C1 N3 Zr4(110) surface in Pm-3m, cubic, terminated by a half layer of Zr2N2 over Zr2CN by DFT-r2SCAN => specific surface energy 2.32 J/m²
Mn4 Ta1 W1 in P-3m1, trigonal, neutral Mn monovacancy, Mn-rich chemical potentials, position 6i, (x, y, z) = (0.17, 0.83, 0.75) by DFT-r2SCAN => defect formation energy without geometry optimisation 2.48 eV, change in total magnetization 3 Bohr magnetons
scheelite-type potassium pertechnetate in I41/a, tetragonal, N incorporated on the O sublattice by DFT-HSE06 => charge-state transition level (+3/+2) referenced to the VBM 0.23 eV, charge-state transition level (+3/+2) under the CBM 4.54 eV, charge-state transition level (+2/+1) referenced to the VBM 1.70 eV, charge-state transition level (+2/+1) under the CBM 3.07 eV, charge-state transition level (+1/0) referenced to the VBM 2.59 eV, charge-state transition level (+1/0) under the CBM 2.18 eV
NiV2Te2O10 in P-1, (001) surface, ending in O over O and V by r²SCAN+U => specific surface energy 0.55 J/m²
Al1 La2 O6 Sc1 in P21/c, monoclinic, La monovacancy by r²SCAN with HSE06 band edges (remark: further charges may be stable) => full width at half maximum of the emission band at 300 K for electron capture at charge -2 0.70 eV
As3 Ca2 Mg2(100) surface in C2/m, monoclinic, terminated by Ca over As by DFT-r2SCAN => specific surface energy 0.69 J/m²
KAl2(PO4)2(OH)·4H2O(100) surface in Pba2, orthorhombic, terminated by H over O, from the bulk band edges by DFT-HSE06 => IP 7.57 eV
Ag3 Bi1 S3(11-20) surface in R3c, rhombohedral, terminated by Ag over AgS2, from the bulk band edges by DFT-r2SCAN => IP 5.08 eV
defect chalcopyrite zinc gallium telluride in I-4, tetragonal, antisite Te on the Zn sublattice by DD-RSH-CAM => charge-state transition level (+2/+1) referenced to the VBM 0.17 eV, charge-state transition level (+2/+1) under the CBM 1.80 eV, charge-state transition level (+1/0) referenced to the VBM 0.57 eV, charge-state transition level (+1/0) under the CBM 1.40 eV, charge-state transition level (0/-1) referenced to the VBM 1.37 eV, charge-state transition level (0/-1) under the CBM 0.60 eV
thortveitite-type zinc pyrovanadate(021) surface, terminated by O over O by DFT-r2SCAN => surface relaxation Δz of the outer O atoms (relative to the slab center, outward positive) -0.12 Å
Ba2Nb2O7 in Cmc21, (010) surface, ending in O over BaO by DFT-r2SCAN => mean tensile surface stress (τ11 + τ22)/2 0.7 N/m
orthorhombic GeS2 in Fdd2, S vacancy, site 16b at 0.06 0.37 0.82, in the growth that favours it most by r²SCAN+rVV10 with HSE06 band edges => formation energy E_f of the defect with charge +2 for a Fermi level at the top of the valence band -0.83 eV, formation energy E_f of the defect with charge +1 for a Fermi level at the top of the valence band 0.57 eV, formation energy E_f of the defect with charge 0 for a Fermi level at the top of the valence band 0.95 eV, formation energy E_f of the defect with charge -1 for a Fermi level at the top of the valence band 3.38 eV, formation energy E_f of the defect with charge -2 for a Fermi level at the top of the valence band 6.17 eV